DFT results

DFT-r2SCAN run on zinc orthostannate (P4_122), K dopant on a Sn site (remark: the spin is unsure; this charge state isn't settled) finished: local moment on the K atom (charge 0, in its PAW sphere) = 0.00 μB